Computed values

When an In atom (bonded to 4 O; to 5 O without the defect; 2.62 Å from the defect) at an O vacancy holding one H (charge -1; as H on metal; the missing O was bonded to 3 In; nearest metals In at 2.0 Å, In at 2.6 Å, In at 2.9 Å, Zn at 3.1 Å and In at 3.6 Å) in low-density amorphous InGaZnO$_4$ (4.75 g/cm³) is calculated with r2SCAN (remark: such values missed their lab check, which had only other elements; a learned potential made the glass; metals trap two of the electrons, and in HSE06 such forms are almost never as stable as charge +1), the ¹¹⁵In NQCC (C_Q) is 505 MHz and the asymmetry parameter η of the electric field gradient tensor is 0.25.